Al-for-Si substitution at the Σ11 (113)[1-10] symmetric tilt grain boundary in cubic fluorite-type CoSi2, solute coverage of one atom per 0.94 nm²; PBEsol (remark: not checked against measurements); solute segregation energy to the energetically preferred site from a substitutional site in bulk CoSi2 (negative if bound) -0.58 eV